Calculated properties

Calculations on the gas-phase ion-pair formation e⁻ + Htfac → CH3C(O)CHCCF3⁺ (as loosely held pieces) + OH⁻ + e⁻ (parent molecule: trifluoroacetylacetone (enol)) with ωB97M-V//ωB97X-D3(BJ) (remark: not checked against measurements) yield a thermochemical threshold energy at 0 K of 10.98 eV.

With ωB97M-V//ωB97X-D3(BJ), we obtain for the gas-phase dissociative ionization e⁻ + ZrCl4(SMe2) → ZrCl3(SMe2) + Cl⁺ + 2 e⁻ (remark: not checked against measurements) a thermochemical threshold energy at 0 K of 17.68 eV.

Calculations on Sn(OH)2⁻ formation by electron attachment to gas-phase SnCl(OH)2 with loss of a neutral chlorine atom with ωB97M-V//ωB97X-D3(BJ) (remark: not checked against measurements) yield a thermochemical threshold energy at 0 K of 1.30 eV.

Calculations on the gas-phase dissociative ionization e⁻ + ZnMe(Me-amd) → ZnMe + Me-amd⁺ (rearranged) + 2 e⁻ (Me-amd: N,N'-dimethylacetamidinato) with B2GP-PLYP-D3(BJ)//ωB97X-D3(BJ) (remark: not checked against measurements) yield a thermochemical threshold energy at 0 K of 11.87 eV.

Calculations on the gas-phase ion-pair dissociation e⁻ + SnF4(OH2) → SnF3(OH2)⁺ + F⁻ + e⁻ with PBE0-D3(BJ)//ωB97X-D3(BJ) (remark: not checked against measurements) yield a thermochemical threshold energy at 0 K of 9.62 eV.

Calculations on the gas-phase ion-pair formation e⁻ + nacnac → CH3NC(CH3)CHCCH3⁻ + NMe⁺ (rearranged) + e⁻ (parent molecule: the neutral radical of the N,N'-dimethyl-2,4-pentanediiminato ligand) with ωB97M-V//ωB97X-D3(BJ) (remark: not checked against measurements) yield a thermochemical threshold energy at 0 K of 10.43 eV.

With PBE0-D3(BJ)//ωB97X-D3(BJ), we obtain for the gas-phase dissociative ionization e⁻ + CuCp(py) → Cu(py)⁺ + Cp + 2 e⁻ (py: pyridine) (remark: not checked against measurements) a thermochemical threshold energy at 0 K of 8.66 eV.

Calculations on the gas-phase dissociative ionization e⁻ + InH3(SMe2) → InH3 + Me2S⁺ + 2 e⁻ with r2SCAN-D4//ωB97X-D3(BJ) (remark: not checked against measurements) yield a thermochemical threshold energy at 0 K of 9.09 eV.

With ωB97M-V//ωB97X-D3(BJ), we obtain for dissociative electron capture by gaseous Si2H3 to form the SiH2⁻ anion and neutral SiH (parent molecule: disilenyl radical) (remark: not checked against measurements) a thermochemical threshold energy at 0 K of 1.36 eV.

With CCSD(T)//ωB97X-D3(BJ), we obtain for the gas-phase dissociative electron attachment e⁻ + Al(NH3) → Al⁻ + NH3 (remark: not checked against measurements; a structure keeps a stray imaginary mode) a thermochemical threshold energy at 0 K of 0.05 eV.

With PBE0-D3(BJ)//ωB97X-D3(BJ), we obtain for dissociative electron attachment to gas-phase Y(SH)3 forming SH⁻ and Y(SH)2 (remark: not checked against measurements) a thermochemical threshold energy at 0 K of 1.85 eV.

Calculations on the gas-phase ion-pair formation e⁻ + SiF3(NHMe) → SiF3⁻ + NHMe⁺ (rearranged) + e⁻ with ωB97M-V//ωB97X-D3(BJ) (remark: not checked against measurements) yield a thermochemical threshold energy at 0 K of 8.25 eV.